Calculated properties

According to DFT (r2SCAN), Mn₄MgS₅ in I4/mmm has a V/N of 17 Å^3/atom.

At the DFT (r2SCAN) level, a (011̄2)-oriented ordered Mg₀.₅Hg₀.₅S surface in R3̄m shows an E_vac − E_VBM of 6.0 eV.

According to DFT (r2SCAN), a (110)-oriented half-Heusler SnAuMg surface has a work function of 4.4 eV.

At the HSE06+D3 level, tungsten(IV) telluride in R3m shows a theoretical band gap of 1.1 eV. Experimentally, WTe2 (1T', 6-layer polytype) has a band gap of 0.06 eV (quantum spin Hall monolayer on bilayer graphene/6H-SiC, ARPES).

At the derived from AMSET without the carriers' screening of phonons (r2SCAN's bands fitted to HSE06's, with spin-orbit coupling), and from the phonons' Boltzmann equation (r2SCAN) level, ordered BeSnAs₀.₅P₁.₅ in C2 shows a ZT_max (p-type, T = 300 K, calculated κph) of 0.02.

At the r2SCAN+U level, MnCoPb₂O₆ in R3 shows a shear modulus of elasticity of 54 GPa and an elastic modulus (E) of 142 GPa.

At the DFT (r2SCAN) level, the (001) surface of GaNb3S6 in Cm shows a surface formation energy of 0.1 J m⁻².

According to DFT (r2SCAN), WURb₂Sb₂O₁₂ in C2/m has a shear modulus of elasticity of 73 GPa and an elastic modulus (E) of 177 GPa.

According to r2SCAN+D4, zirconium(II) chloride in P6₃/mmc has a shear modulus of elasticity of 21 GPa and an elastic modulus (E) of 53 GPa.

At the hybrid DFT (HSE06) level, BeMgS₂ in I4̄2d shows a magnetization M of 0.0 Bohr magnetons per atom.

According to DFT (r2SCAN), columbite-type magnesium metaniobate has a degree of cancellation of the positive thermal expansivity contribution by negative-γ phonon modes at room temperature (r2SCAN meta-GGA) of 1 %, a direction-averaged CLTE at room temperature (full QHA with r2SCAN) of 6.5 ppm/K, a maximum coefficient of linear thermal expansion in any direction at room temperature (r2SCAN) of 6.9 ppm/K, a lowest principal thermal expansivity at room temperature from r²SCAN of 5.8 ppm/K, a thermal expansion coefficient along the axis of lowest expansion at room temperature calculated with r2SCAN of 5.8 ppm/K and a spread of the three axial thermal expansion coefficients at room temperature (r2SCAN) of 1.2 ppm/K.

According to Meep, on r2SCAN with the gap of HSE06, MgTaVCoIr2Sb3 in Cc has a wire-grid polarisation extinction ratio for 365 nm light of 55.8 dB and a wire-grid polarizer transmittance at 365 nm of 56 %.

According to hybrid DFT (HSE06), AlTlGeSiO₆ in I4₁/a has a theoretical Eg^dir of 5.91 eV.

At the hybrid DFT (HSE06) level, MoNbInTe₄ in Pbcm shows a magnetization M of 0.0 Bohr magnetons per atom.

At the r2SCAN+rVV10 level, In₅F₁₂ in Im3̄ shows a V/N of 17 Å^3/atom.

According to r2SCANh, NaF in P63/mmc has a theoretical band gap of 8.3 eV. When NaF (Fm-3m) is measured, the band gap is 11.5 eV.

According to DFT (r2SCAN), CsCl-type GaNi (wavelength: 633, thickness: 10) has a b* of -2, a CIELAB chroma of 7, a total solar absorptance of a smooth, flat surface of 39 %, a visible light transmittance of a film 10 nm thick of 34 %, a width of the hyperbolic energy window of 0.00 eV and a reflectivity difference ΔR between polarisations at λ = 633 nm of 0 points.

According to DFT (r2SCAN), In₂NiLa₆ in Fm3̄m has a magnetization M of 0.0 Bohr magnetons per atom.

At the r2SCAN+D4 level, Zr2Al4C5 in R-3m shows a formation energy from the elements of -0.5 eV/atom.

At the DFT (r2SCAN) level, a (110)-oriented AlTaHf₂ surface in Cmcm shows a work function of 3.9 eV.

At the HSE06 with spin-orbit coupling where it matters, at 300 K level, cubic spinel zinc thioindate shows a valence-band DOS effective mass md* from HSE06 of 9.44 m_0.

At the DFT (r2SCAN) level, K₆NaCaScC₆N₁₂ in P2/m shows a V/N of 15 Å^3/atom.

According to AMSET without the carriers' screening of phonons (r2SCAN's bands fitted to HSE06's, with spin-orbit coupling), MgAs2P2 in P41212 (temperature: 900, bands: hse06, carriers: electrons, doping: 19) has an AMSET electron drift mobility at T = 900 K of 15 cm²/Vs, an AMSET electron mobility along the second-best axis at 900 K of 18 cm²/Vs, a ratio of POP to total scattering rate for electrons in the pristine crystal at T = 900 K of 92 %, a polar optical phonon scattering rate of electrons in the pure crystal at 900 K of 81.3 per ps, an electron mobility at n = 10¹⁹ cm⁻³ and 900 K (AMSET) of 12 cm²/Vs and an AMSET n-type conductivity at 900 K for n = 10¹⁹ cm⁻³ of 20 S/cm.

According to DFT (r2SCAN), the (20-21) surface of Tc2Os3C in P63/mmc has a surface formation energy of 2.7 J m⁻².

According to AMSET without the carriers' screening of phonons (r2SCAN's bands fitted to HSE06's, with spin-orbit coupling), Rh₅RbS₈ in C2/m (temperature: 600, bands: hse06, carriers: holes, doping: 19) has a μp at 600 K from AMSET of 8 cm²/Vs, an AMSET hole mobility along the second-best axis at 600 K of 4 cm²/Vs, a fraction of hole scattering due to polar phonons in the pure crystal at 600 K of 94 %, a polar optical phonon scattering rate of holes in the pure crystal at 600 K of 146.0 per ps, a μh (p = 10¹⁹ cm⁻³, 600 K, AMSET) of 8 cm²/Vs and an AMSET-predicted p-type electrical conductivity at a carrier density of 10¹⁹ cm⁻³ and T = 600 K of 12 S/cm.

According to DFT (r2SCAN), Os4AlSi3 in R3 has a transport spin polarisation Pt (negative for minority spin) of 0.00 %, a minimum plasma frequency over all directions of 2.54 eV, a maximum plasma frequency over all directions of 2.56 eV, a ρλ product of 22.4 10⁻¹⁶ Ω m², a minimum ρλ over the transport axes of 22.3 10⁻¹⁶ Ω m² and a ρ0λ along the worst transport axis of 22.5 10⁻¹⁶ Ω m².

According to a learned potential, on a structure that the potential relaxed and DFT didn't, Ru₂AlGd₆N₉ in Immm has an equilibrium volume V0 from ML force field relaxation only (no DFT relaxation) of 13.31 Å^3/atom, a MLFF formation energy E_form of the MLFF-optimised structure without DFT re-optimisation of -1.241 eV/atom and a ΔE_MLIP vs. competing phases (MLIP-relaxed, not DFT-relaxed) of 137 meV atom⁻¹.

At the hybrid DFT (HSE06) level, MoW₂S₆ in P3m1 shows a theoretical Eg^dir of 1.92 eV and a theoretical band gap with SOC of 1.26 eV.

At the r2SCAN+U level, Na2AgCu3O6 in C2/m shows a shear modulus of elasticity of 36 GPa and an elastic modulus (E) of 96 GPa.

According to rev-vdW-DF2, Sb₂PTeI in R3m has a formation energy from the elements of -0.1 eV/atom.

According to r2SCAN+U, MnZn₃O₄ in I4̄2m has a maximum on-site magnetic moment of 4.04 μB, a μ0M of 0.00 T and an energetic preference for ferromagnetism over the lowest-lying alternative ordering of -1 meV per magnetic atom.

According to DFT (r2SCAN), Al₉Co₂Sr in Cmc2₁ has an electrical resistivity at 300 K of 104 uOhm cm.